Calculated properties

DFT (PBEsol) predicts that SrCdO2 in R-3m has a shear modulus (Hill average) of 41.09 GPa, a Young's modulus (Hill average) of 110.1 GPa, an elastic constant C11 of 180.4 GPa, an elastic constant C12 of 95.94 GPa and an elastic constant C13 of 77.90 GPa. PET-OMAD-S (machine-learned potential) gives Ti2RuMoN2 in Imm2 a shear modulus (Hill average) of 112.9 GPa, a Young's modulus (Hill average) of 292.6 GPa, a Poisson's ratio (Hill average) of 0.296, a longitudinal speed of sound in a polycrystal of 7.071 km/s, a transverse speed of sound in a polycrystal of 3.807 km/s and an elastic Debye temperature of 562.3 K. SevenNet-0 (machine-learned potential) gives Mg2La3In in P4/mmm a shear modulus (Hill average) of 9.28 GPa, a Young's modulus (Hill average) of 25.84 GPa, an elastic constant C11 of 45.18 GPa, an elastic constant C12 of 37.98 GPa, an elastic constant C13 of 37.22 GPa and an elastic constant C33 of 44.77 GPa. SevenNet-l3i5+D3(BJ) (machine-learned potential) predicts that Li1 O4 Rb1 Zn3 in Cm, No. 8 has a shear modulus (Hill average) of 37.27 GPa, a Young's modulus (Hill average) of 97.52 GPa, a Poisson's ratio (Hill average) of 0.308, a longitudinal speed of sound in a polycrystal of 5.157 km/s, a transverse speed of sound in a polycrystal of 2.716 km/s and an elastic Debye temperature of 385.8 K. PET-MAD-S 1.6 (machine-learned potential) predicts that Ti6HfSiC4 in P-6m2 has a shear modulus (Hill average) of 94.14 GPa, a Young's modulus (Hill average) of 235.3 GPa, an elastic constant C11 of 300.6 GPa, an elastic constant C12 of 94.24 GPa, an elastic constant C13 of 85.04 GPa and an elastic constant C33 of 280.8 GPa. Stillinger-Weber (force field) gives Hg2 S1 Se1 in P63mc, No. 186 a shear modulus (Hill average) of 21.30 GPa, a Young's modulus (Hill average) of 57.09 GPa, an elastic constant C11 of 89.76 GPa, an elastic constant C12 of 46.87 GPa, an elastic constant C13 of 42.13 GPa and an elastic constant C33 of 93.57 GPa. r2SCAN meta-GGA predicts that TaSe4 in P4/mcc has a shear modulus (Hill average) of 39.18 GPa, a Young's modulus (Hill average) of 96.00 GPa, an elastic constant C11 of 128.1 GPa, an elastic constant C12 of 28.80 GPa, an elastic constant C13 of 15.53 GPa and an elastic constant C33 of 148.0 GPa. MACE-MPA-0 (machine-learned potential) predicts that Mg1 O6 Sr5 in C2/m, No. 12 has a shear modulus (Hill average) of 49.44 GPa, a Young's modulus (Hill average) of 124.4 GPa, a Poisson's ratio (Hill average) of 0.258, a longitudinal speed of sound in a polycrystal of 5.665 km/s, a transverse speed of sound in a polycrystal of 3.236 km/s and an elastic Debye temperature of 421.6 K. PET-OMat-S+D3(BJ) (machine-learned potential) predicts that AlGaSeS in Pm has a shear modulus (Hill average) of 17.97 GPa, a Young's modulus (Hill average) of 45.33 GPa, a highest zone-centre vibration of the computed cell of 420.0 cm⁻¹, an energy of mixing from Ga2SeS and Al2SeS in the P2/m structure of -19.88 meV/atom and a Poisson's ratio (Hill average) of 0.261. PET-OMAD-S (machine-learned potential) gives Se1 Te7 Zn8 in P3m1, No. 156 a shear modulus (Hill average) of 23.04 GPa, a Young's modulus (Hill average) of 59.86 GPa, an elastic constant C11 of 81.97 GPa, an elastic constant C12 of 37.02 GPa, an elastic constant C13 of 28.35 GPa and an elastic constant C33 of 95.00 GPa. MACE-MPA-0 (machine-learned potential) predicts that Ba5Ca3Cd2 in P1 has a shear modulus (Hill average) of 6.82 GPa, a Young's modulus (Hill average) of 17.47 GPa, a highest zone-centre vibration of the computed cell of 111.8 cm⁻¹, an energy of mixing from Ca4Cd and Ba4Cd in the I4/m structure of 25.75 meV/atom, a Poisson's ratio (Hill average) of 0.280 and a longitudinal speed of sound in a polycrystal of 2.463 km/s. MACE-MPA-0 (machine-learned potential) gives Cu3 Rh2 in R-3m, No. 166 a shear modulus (Hill average) of 61.88 GPa, a Young's modulus (Hill average) of 160.5 GPa, an elastic constant C11 of 211.6 GPa, an elastic constant C12 of 83.54 GPa, an elastic constant C13 of 86.36 GPa and an elastic constant C33 of 256.4 GPa.